DFT results

According to r2SCAN, Pd6Te [R-3m] has a formation enthalpy of -0.14 eV atom⁻¹.
According to r2SCAN+rVV10, the (210) facet of intermetallic CaHgSn [Pnma] has an electron work function of 3.76 eV.
At the r2SCAN+U level, the titanium vanadium oxide Ti2VO6 [P2_1/c] (remark: the magnetic order is undecided) shows a net magnetic moment μ of 0.11 μ_B/atom.
At the r2SCAN+rVV10 level, the indium antimonide InSb [Pmma] shows a formation enthalpy of 0.04 eV atom⁻¹. In experiments on InSb (F-43m), the formation enthalpy is -7.44 kcal/mol (298 K).